DFT results

We ran DFT-r2SCAN on the Nb–F complex (Nb_Hf–F_i) in monoclinic HfO2 [P2_1/c] (most favourable atomic arrangement for each defect charge) (remark: the supercell may bias an open shell's anisotropy; not checked against measurements) and found that its formation energy shift per percent of tensile biaxial (001) strain, q = +1, at E_F = E_V is 50 meV/% and its linear coefficient of E_f(ε) for uniaxial stress in the [100] direction, ε > 0 in tension, charge state +1, ε_F at the VBM is 82 meV/%.